LDA+SOC predicts that a 2D slab of Hf₃S₃Se₂Te (R3, #146) (layer count 2) has an IP of 5.36 eV.
r²SCAN predicts that the LiAgSO₄ (100) surface (I4̄, #82) (7.6-Å-thick slab) has an IP of 6.87 eV.